| formula | symmetry | theory | formation energy per atom [eV atom⁻¹] |
|---|---|---|---|
| BiFe(BO3)2 | R-3, rhombohedral | HSE | -1.99 |
| Hf4GaPb2N2 | P-6m2, hexagonal | r²SCAN | -0.95 |
| Mg2Sn3Se6S2 | P213, cubic | r2SCAN+rVV10 | -0.75 |
| La4N2S3 | Pnnm, orthorhombic | r²SCAN | -2.21 |